Computed values

* AcNaPb₂S₄ [No. 139]: HSEsol mean electron effective mass 0.18 m_e
* WMo3S4Te4 [P-6m2], neutral Mo vacancy (next to 6 Te), 48-atom cell: r2SCAN (remark: doubtful) net spin moment of the cell 0.286 μB, largest spin moment on one atom 0.038 μB
* ordered WSe₁.₅Te₀.₅ [No. 10]: PET-OMAD-S+D3(BJ) (machine-learned potential) lowest optical phonon at the zone centre (negative if imaginary) 27.53 cm⁻¹
* ordered Mg₀.₅Zn₀.₅S(010) surface [No. 26], 13.5-Å-thick slab: r2SCAN electron affinity 3.0 eV
* Mg2HfTi3O10 [Cm]: PBEsol formation energy -3.1 eV/atom
* HfZr3Se12 [Cm]: r²SCAN+rVV10 mean electron effective mass 0.42 m_e
* Na2TlPO4 [I-42m], (100) surface, 11.2 Å film: r2SCAN surface energy 0.6 J/m2
* ordered Hf₀.₅Ti₁.₅CN [No. 99], vanadium at the Ti position (site 1 of 3), 1 out of 12: PBEsol+DMFT largest lasting moment of a d shell in the paramagnet 0.930 μB, largest instantaneous moment of a d shell 1.979 μB